Calculated properties

r2SCAN predicts that HfSiAs (Pnma, #62) has a total magnetic moment per atom of 0.00 μB per atom.

r2SCAN predicts that BaAg2GeS4 (I-42m, #121) has a total magnetic moment per atom of 0.00 μB per atom.

r2SCAN predicts that Pb5Sn2Te8 (P-3m1, #164) has a total magnetic moment per atom of 0.00 μB per atom.

r2SCAN+D4 predicts that GeSe (R-3m) has a total magnetic moment per atom of 0.00 μB per atom.